1. Cr1 Fe1 O3 (C2/m, no. 12): r²SCAN volume 10.7 Å3/atom
2. zircon-type hafnium silicate: GGA-PBEsol formation enthalpy -3.25 eV/atom; vs experiment: formation enthalpy = -2050.6 kJ/mol (hafnon (zircon structure), 298 K, drop solution calorimetry)